Computed values

DFT (r2SCAN) predicts that an In atom (bonded to 6 O; 2.83 Å from the defect) at interstitial H (charge +1; as a hydroxyl; nearest metals Ga at 2.5 Å, In at 2.7 Å, In at 2.7 Å, In at 2.8 Å and Zn at 3.1 Å) in low-density amorphous InGaZnO<sub>4</sub> (5.53 g/cm³) (remark: such values missed their lab check, which had only other elements; a learned potential made the glass) has a QCC C_Q for In-115 of 195 MHz and a η<sub>Q</sub> of 0.86. HSE06 on r2SCAN geometries gives an In atom (bonded to 6 O; 3.04 Å from the defect) at interstitial H (charge -1; as H on metal; nearest metals In at 1.8 Å, In at 2.2 Å, In at 2.5 Å, In at 3.0 Å and In at 3.1 Å) in amorphous In-Ga mixed oxide with a molar In-to-Ga ratio of 3:1 (remark: such values missed their lab check, which had only other elements; a learned potential made the glass; usually not the lowest form at this charge) a QCC C_Q for In-115 of 192 MHz. r2SCAN with semicore states predicts that an In atom (bonded to 6 O at 2.11 to 2.34 Å) in amorphous oxide with a metal composition of In:Ga:Zn = 5:1:3 (melt-quench model no. 4, without defects) (remark: such values missed their lab check, which had only other elements; a learned potential made the glass) has a QCC C_Q for In-115 of -189 MHz. HSE06 on r2SCAN geometries gives an In atom (bonded to 6 O at 2.15 to 2.31 Å) in amorphous In-Zn mixed oxide with a molar In-to-Zn ratio of 1:1 (melt-quench model no. 4, without defects) (remark: such values missed their lab check, which had only other elements; a learned potential made the glass) a QCC C_Q for In-115 of 110 MHz.